SiMe2(NMe2)2 adsorbed on amorphous SiO2 with 4.1 Si-CH3 per nm² (intact molecule, surface coverage 0.69 nm^-2) was studied in RPBE-D3//r2SCAN+rVV10 (remark: not checked against measurements; one small patch, and a learned potential made the glass), where its adsorption energy (negative if bound) equals -0.69 eV. the exchange reaction MoO2F2(g) + Al(CH3)3(g) → MoO2(CH3)F(g) + Al(CH3)2F(g) was studied in PW6B95-D3(BJ)//ωB97X-D3(BJ) (remark: not checked against measurements), where its reaction enthalpy at 298 K equals -79.8 kJ/mol. Within r2SCAN with semicore states, an O atom (bonded to 2 Ga and 2 Zn at 1.88 to 2.08 Å) in reduced-density amorphous InGaZnO4 (ρ = 5.24 g cm⁻³) (undefected host, quenched structure no. 8) (remark: such values missed their lab check; a learned potential made the glass) is found to have a quadrupole coupling C_Q of ¹⁷O of -2.90 MHz. the reaction of the F⁻ anion with ScF2(H2O)–OSc(OH)2(H2O) (model compound for Sc2O3) that cleaves the Sc–O linkage in water (3 additional explicit H₂O, etchant at 1 mol L⁻¹, path starting with binding of the new group at the metal center) was studied in r2SCAN-D4/SMD//B3LYP-D4 (remark: this method missed its lab check; includes the metal's uptake of water; the metal may hold too few waters; forms with a further bridge, which can be much lower, were left out), where its Gibbs energy of the reactant complex relative to the separated reactants (25 °C) equals -63.7 kJ/mol, its Gibbs energy of the first transition state relative to the separated reactants (Sc-F forms, 25 °C) equals -42.3 kJ/mol, its Gibbs energy of the intermediate relative to the separated reactants (with the bond whole and a new group other than water on the metal, 25 °C) equals -98.1 kJ/mol, its Gibbs energy of the second transition state relative to the separated reactants (Sc-O breaks, 25 °C) equals -50.5 kJ/mol and its Gibbs energy of the product complex relative to the separated reactants (25 °C) equals -66.6 kJ/mol.